Computed values

compound; case; theory; remark; per-cell infrared absorption intensity for light polarized normal to the surface [km/mol]
α-cristobalite SiO2(101) with 4.9 NH2 per nm²; band of the free N-H stretch of weakly hydrogen-bonded NH2 bonded to Hf and Si (one mode per cell) at the reacting site after the step N-H* + Hf(NEtMe)4 → N-Hf(NEtMe)3* + HNEtMe, 1.6 nm² cell; PBEsol; "not checked against measurements; one of several forms of this termination; the product may have lower forms"; 22
otherwise H-covered Si(110); band of the Ge-H stretch of GeH3 bonded to Ge (one mode per cell) at the reacting site before the step GeH3* → GeH* + H2(g) (at two bonded surface atoms (Ge-GeH3 and Ge-H)), 1.3 nm² cell; r2SCAN+rVV10; "not checked against measurements; this method's intensities are noisy on Si and Ge, and weak ones by twofold or more"; 0.0